Computed values

Y$_6$Ni$_2$Ir in Immm, Mössbauer signal from 193Ir nuclei
functional: DFT-r2SCAN
average Mössbauer isomer shift (IS) referenced to iridium metal: 1.65 mm/s

CoNi$_2$Ir$_8$ in C2/m, Mössbauer signal from 193Ir nuclei
functional: DFT-r2SCAN
average Mössbauer isomer shift (IS) referenced to iridium metal: 0.40 mm/s

Mg3Ir8B6 in Fmmm, 193Ir Mössbauer spectrum
functional: DFT-r2SCAN
average Mössbauer isomer shift (IS) referenced to iridium metal: 0.01 mm/s

La$_6$Ir$_3$Sb in P2$_1$/m, Mössbauer signal from 193Ir nuclei
functional: DFT-r2SCAN
average Mössbauer isomer shift (IS) referenced to iridium metal: 3.45 mm/s